First-principles data

ordered LiCl0.5I0.5 in R-3m / DFT (LDA) (remark: doubtful) / cell length c: 18.65 Å